First-principles data

r2SCAN+rVV10 gives olivine-type Ca₂GeO₄(010) with an antifluorite Rh₂P(110) overlayer (remark: this method failed a lab check: work of separation) a work of separation of 1.01 J/m². r2SCAN+rVV10 predicts that tetragonal ZnSnAs₂(100) with a cubic AlAs(100) overlayer, coincidence cell 3 has a shortest distance across of 2.42 Å.